Computed values

Calculations on trigonal AlPSiS in P3m1, trigonal with rev-vdW-DF2 yield a lowest optical phonon at the zone centre (negative if imaginary) of 93.04 cm⁻¹.